Computed values

DD-r2SCAN run on monoclinic HfO2 in P21/c, #14, nearest-neighbor Ba(Hf)–W(Hf) pair, ground-state configuration in each charge state (remark: the supercell may bias an open shell's anisotropy; not checked against measurements) finished: minimum principal component of the elastic dipole tensor, charge state -1, Fermi level at the valence band maximum (positive for expansion) = 16.9 eV, middle eigenvalue of the elastic dipole tensor, charge state -1, EF at the valence band maximum (positive for lattice expansion) = 23.8 eV, maximum eigenvalue of the elastic dipole tensor Pij for q = -1 and EF = E_VBM (positive = expansive) = 41.9 eV
HSE run on V_N–2H complex near the interface of Si3N4 on the polar GaN faces, 1.5 Å into amorphous Si3N4 from interface 1 (Ga face, (0001), of GaN) (remark: one site in one model; one charge is only metastable; its rebonding leaves an atom further out short of a bond; this method missed its lab check) finished: ε(+1/0) − E_VBM, GaN = 3.30 eV
B2GP-PLYP-D3(BJ)//ωB97X-D3(BJ) run on gas-phase dissociative electron attachment e⁻ + Pt(OH)(hfac) → Pt(OH)⁻ + hfac, hfac: hexafluoroacetylacetonato (remark: not checked against measurements) finished: thermochemical threshold at 0 K = 1.84 eV
r²SCAN run on cubic MgO in Fm-3m, #225, nearest-neighbor Al(Mg)–Ga(Mg) pair, in the q = 0 charge state (remark: such values missed their lab check, which had only other elements) finished: initial-state Mg 2p core-level binding-energy shift relative to the perfect crystal, averaged over 3 atoms 3.9 Å from the defect center = 0.01 eV, initial-state ΔBE(Mg 2p) vs. defect-free crystal (single atom at r = 4.5 Å from defect center) = 0.01 eV, initial-state ΔBE(Mg 2p) vs. defect-free crystal (single atom at r = 5.4 Å from defect center) = -0.37 eV
a mean-field microkinetic model on RPBE//rev-vdW-DF2 (worse than guessing on published processes) run on Ni2Al3 grown by thermal ALD on Al-terminated Ni2Al3(10-11) with sequential pulses of Ni(PF3)4 and then Al(CH3CH(CH2)CH3)3, doses: 10 Pa for 2 s then 100 Pa for 10 s, with 5 s purges (remark: this model missed its lab check; no growth of Ni2Al3; that may be false, as this functional puts deposition too far uphill) finished: net growth per cycle (GPC) of Al at 100 °C = 0.00 atoms/nm², net growth per cycle (GPC) of Ni at 100 °C = 0.00 atoms/nm², net growth per cycle (GPC) of Al at 200 °C = 0.00 atoms/nm², net growth per cycle (GPC) of Ni at 200 °C = 0.00 atoms/nm², net growth per cycle (GPC) of Al at 300 °C = 0.00 atoms/nm², net growth per cycle (GPC) of Ni at 300 °C = 0.00 atoms/nm²
HSE06 on r2SCAN geometries run on Si in Fd-3m, interstitial Ag at the 90° Shockley partial, Burgers vector 1/6⟨112⟩, line along ⟨110⟩, glide plane (111), core structure: glide set, with the single-period reconstruction, one defect per 15.4 Å of line (remark: not checked against measurements) finished: stable q (core site, EF − EV = Eg/2) = 1 e, stable q (bulk site, EF − EV = Eg/2) = 1 e, Fermi level above the bulk VBM at which the defect at the core changes between charge states +1 and 0 = 0.82 eV
binary-encounter-Bethe (BEB) theory on G0W0 levels//ωB97X-D3(BJ) run on gaseous MoH2Cl3, name: trichlorodihydridomolybdenum (remark: not checked against measurements) finished: total electron ionization (EI) cross-section maximum = 16.2 Å², electron energy E_max at peak ionization cross section = 69 eV
PBEsol (partly with r2SCAN force constants) + T-matrix and Boltzmann transport run on AlSb in F-43m, interstitial Zn, neutral, 1e20 defects/cm³ (remark: the same calculation in r2SCAN missed its lab check) finished: lattice thermal conductivity κL at 300 K with the defect modeled as a massless force-constant perturbation = 23.4 W/mK
HSE run on 4H-SiC, nearest-neighbor Be(Si)–H(i) pair, ground-state configuration in each charge state (remark: not checked against measurements) finished: V_rel (q = -1, EF = VBM) = 2.8 Å3, relaxation volume (charge state -1, electron reservoir at the CBM) = 2.4 Å3, biaxial strain coefficient of the formation energy ((001) plane, tensile strain positive) in charge state -1, Fermi energy at the valence-band maximum = 39 meV/%, formation energy change per unit tensile strain under [100] uniaxial stress, q = -1, EF at the valence band maximum = 16 meV/%
r2SCAN+rVV10 run on α-cristobalite SiO2(101) with 4.9 NH2 per nm², C atom (in C6H18N3Zr; bonded to 3 H and N; one of 6 alike) of the adsorbed product of the step N-H* + Zr(NMe2)4 → N-Zr(NMe2)3* + HNMe2, coverage 0.61 per nm² (remark: one of several forms of this termination; the surface is metastable, as it has a lower form; the product may have lower forms) finished: shortest C–H bond = 1.09 Å, longest C–H bond length = 1.10 Å, d(C–N) = 1.44 Å, height above the topmost non-hydrogen atom of the adsorbate-free surface = 1.5 Å
RPBE//r2SCAN+rVV10 run on β-ZrF4(100) with one additional formula unit of ZrF4, reaction Zr(OiPr)* + F* + iPrOH(g) → Zr(OiPr)2* + HF(g) at the added Zr atom (originally bonded to 6 F), A = 1.54 nm² per surface cell (remark: not checked against measurements; a state may be metastable) finished: energy change on ligand uptake = 0.30 eV
r2SCAN+rVV10 run on perovskite SrZrO3 with 1 Na for Sr and 1 F for O in 8 formula units, lowest arrangement found, stress-free, space group Pm (remark: not checked against measurements) finished: proportion of the valence band edge derived from oxygen states = 0.95, Zr weight at the conduction band minimum (CBM) = 0.85, Sr weight at the conduction band minimum (CBM) = 0.08, O weight at the conduction band minimum (CBM) = 0.07